Calculated properties

With G0W0@ωB97X-D3(BJ)//ωB97X-D3(BJ), we obtain for gaseous Ru(allyl)I (name: (allyl)iodoruthenium) (remark: not checked against measurements) a binding energy of occupied level 1, counted from the highest, with levels of like energy grouped of 8.0 eV, a binding energy of occupied level 2, counted from the highest, with levels of like energy grouped of 8.4 eV, a binding energy of occupied level 3, counted from the highest, with levels of like energy grouped of 8.7 eV, a binding energy of occupied level 4, counted from the highest, with levels of like energy grouped of 8.8 eV, a binding energy of occupied level 5, counted from the highest, with levels of like energy grouped of 8.8 eV and a binding energy of occupied level 6, counted from the highest, with levels of like energy grouped of 8.9 eV. With PBEsol ΔSCF on r2SCAN+rVV10 geometries, we obtain for a surface Si atom (bonded to 3 Si, and to C of the adsorbate; 1.9 Å below the adsorbate-free surface's top heavy atom) beside reacted C2H4 (turned into C3H7 (with CH3 from the slab, on Si)) on CH3–Si(111) with 100% coverage of the atop sites (coverage 0.87 per nm²) (remark: other products may be lower) a Si 2p3/2 binding energy (referenced to the vacuum level of the adsorbate-free surface, calibrated to one measured line) of 103.40 eV and a Si 2p3/2 binding energy shift relative to the substrate peak of 0.20 eV. With rev-vdW-DF2, we obtain for the band of the skeletal bend at B bonded to two F and Mo (the higher in wavenumber of 2 such; one mode per cell) at the reacting site before the step F* + BF2* → BF3 (earlier: BF3 dissociates at its bond to F) on bare molybdenum (110) substrate (1.1 nm² cell) (remark: such values missed their lab check in r2SCAN+rVV10) a vibrational frequency in the harmonic approximation of 529 cm^-1. With r2SCAN+rVV10, we obtain for Be/Ge co-substituted wurtzite GaN with cation-site fractions of 25% Be and 25% Ge (stress-free, one quasi-random Ga24Be12Ge12N48 cell, uniform polarization reversal through the layered hexagonal structure) (remark: not checked against measurements) a switching barrier E_b of 463.9 meV per formula unit, a total energy change on polarization reversal with the dopant configuration frozen of 6.9 meV per formula unit and a spontaneous polarization P_s (half the switched charge along c) of 143.0 μC/cm2. Calculations on Si2H6 adsorbate on a clean In0.5Ga0.5As(110) substrate (coverage 0.69 per nm², intact) with r2SCAN+rVV10 (remark: the alloy is an ordered stand-in) yield a ΔE_vac on adsorption of -0.29 eV. With PBEsol, we obtain for the band of the O-H stretch of weakly hydrogen-bonded OH bonded to two Zn (one mode per cell) at the reacting site after the step O-H* + O-AlCl2* → (O)2AlCl* + HCl (earlier: AlCl3 monomer binds at O-H and loses Cl as HCl) on amorphous InGaZnO4 with a surface OH density of 6.9 nm⁻² (1.2 nm² cell) (remark: such values missed their lab check in r2SCAN+rVV10; one small patch, and a learned potential made the glass; other bonds also changed, which the equation doesn't show; the product may have lower forms) a vibrational frequency in the harmonic approximation of 3441 cm^-1. Calculations on Br at a vacancy trap on the Si sublattice of NiSi (Pnma) with r2SCAN+rVV10 on rescaled r2SCAN geometries (remark: not checked against measurements; the small cell strains the interstitial, raising its energy) yield a common logarithm of the vacancy content per matrix atom that puts half of the Br in Br–vacancy complexes at 100 °C of -55.9, a common logarithm of the vacancy content per matrix atom that puts half of the Br in Br–vacancy complexes at 400 °C of -31.1 and a common logarithm of the vacancy content per matrix atom that puts half of the Br in Br–vacancy complexes at 800 °C of -19.5. Calculations on the band of the antisymmetric Ru-N stretch of N bonded to C and three Ru (2 modes per cell) at the reacting site after the step NMe2* → NMe* + CH3* (earlier: NMe2 is adsorbed alone) on bare ruthenium (0001) substrate (1.0 nm² cell) with PBEsol (remark: such values missed their lab check in r2SCAN+rVV10; the product may have lower forms) yield an intensity-weighted mean harmonic frequency of 473 cm^-1. Calculations on the band of the C-O stretch of CO bonded to Mo (the lower in wavenumber of 2 such; 4 modes per cell) at the reacting site after the step Mo(CO)6 → Mo(CO)5* + CO* on bare copper (111) substrate (0.9 nm² cell) with PBEsol (remark: such values missed their lab check in r2SCAN+rVV10; the product may have lower forms) yield an intensity-weighted mean harmonic frequency of 1986 cm^-1. With r2SCAN, we obtain for a Ga atom (bonded to 5 O at 1.87 to 2.04 Å) in gallium zinc oxide (amorphous, 5 Ga per 1 Zn) (defect-free, quenched sample 3) (remark: such values missed their lab check; a learned potential made the glass) a nuclear quadrupole coupling constant C_Q of ⁷¹Ga of 6.2 MHz and a quadrupolar asymmetry of 0.82. Calculations on a C atom (in C5H5; bonded to H and 2 C, and to Ir of the surface; one of 5 alike) of reacted MgCp2 (split into C5H5Mg (on Ir) and C5H5 (on Ir)) on bare Ir(111) slab (coverage 0.98 per nm²) with RPBE ΔSCF on r2SCAN+rVV10 geometries (remark: not checked against measurements; other products may be lower) yield a core-level C 1s binding-energy shift (relative to C bonded to H, 2 C and Mg in gaseous MgCp2, after adding the adsorbate-free surface's work function) of -0.32 eV. With r2SCAN on r2SCAN+rVV10 geometries, we obtain for an F atom (bonded to Xe, and to Hf of the surface) of intact adsorbed XeF2 on fluorinated m-HfO2(-111) slab with 18.3 F atoms per nm² of surface (coverage 0.76 per nm²) (remark: the surface is metastable, as it has a lower form; a bond of the surface opens) a net Bader charge of the fluorine atom in the ground state of -0.67 e, a final-state Bader charge of F, including the core-hole charge of -0.01 e and an adsorbate's uptake of Bader electrons in response to core ionisation (overstates the charge transfer) of 0.13.